Within Boltzmann equation in PET-MAD (on a structure that the potential relaxed and DFT didn't), YBiOSe2 (space group P4/nmm) (temperature: 300) is found to have a phonon mean free path at which the normalized cumulative κ_L reaches 0.5 (BTE with an MLFF, T = 300 K) of 6.6 nm. Within Boltzmann equation in PET-OMAD (on a structure that the potential relaxed and DFT didn't), rhombohedral YZnPO (space group #166) (temperature: 300) is found to have a phonon mean free path at which the normalized cumulative κ_L reaches 0.5 (BTE with an MLFF, T = 300 K) of 46.2 nm. trigonal KCeIO₆ (space group #149) (temperature: 300) was studied in Boltzmann equation in PET-OMat (on a structure that the potential relaxed and DFT didn't), where its phonon mean free path at which the normalized cumulative κ_L reaches 0.5 (BTE with an MLFF, T = 300 K) equals 9.5 nm. TaVFe2Sb2 (space group P-4m2) (temperature: 300) was studied in Boltzmann equation in PET-OMat (on a structure that the potential relaxed and DFT didn't), where its phonon mean free path at which the normalized cumulative κ_L reaches 0.5 (BTE with an MLFF, T = 300 K) equals 39.2 nm.